Calculated properties

When Mg3 Pt3 Sc1 (Cmmm) is calculated with r2SCAN, the ωp is 4.45 eV, the Fermi velocity vF (rms) is 6.35 ×10⁵ m/s, the ρ·λ is 16.9 ×10⁻¹⁶ Ω m², the lowest Drude plasma frequency is 3.31 eV, the maximum plasma frequency is 5.19 eV and the ρλ product along the best axis is 13.0 ×10⁻¹⁶ Ω m².